cubic HfPdAgIn (F-43m) by GGA-PBEsol → lowest optical phonon at the zone centre (negative if imaginary) 103.5 cm⁻¹, electron-phonon coupling constant λ 0.410, electrons' mean free path at 300 K 5.683 nm
Hf2GeN4 (I-42d), -1.2% uniaxial strain along [001] by GGA-PBEsol (remark: without LO-TO splitting) → highest zone-center phonon frequency 782 cm-1
SrTiP2O8 (C2/m) by mBEEF → formation energy -3.06 eV/atom
TaCu2Al (P4/mmm) by GGA-PBEsol → volume 13.6 Å³/atom
ScPd2Cu (I4/mmm) by HSE → formation energy -0.84 eV/atom
trigonal Ir2Ni (P-3m1), +1% uniaxial deformation along [11-20] by MACE-MPA-0 (machine-learned potential) → energy relative to the unstrained cell 1.864 meV/atom, uniaxial stress, positive in tension 4.355 GPa
tetragonal CaMg2Pt3 (P4/mmm) by GGA-PBEsol → calculated band gap 0.00 eV
tetragonal RbNaZnSe2 (I-4m2) by mBEEF → hole mass (harmonic mean over directions) 1.301 m_e